First-principles data

compound; system; theory; remark; result
atomic Br adsorbed on bare NiSi(010), in the setting Pnma, whose b is the shortest axis; coverage 0.89 per nm²; r2SCAN+rVV10; "the thin slab distorts; the surface is metastable, as it has a lower form"; minimum Br-Si distance between adsorbate Br and surface Si 2.27 Å
atomic Br on the Si-terminated MoSi2(112) surface (tetragonal phase); -; rev-vdW-DF2; -; nearest surface Si distance from adsorbate Br 2.28 Å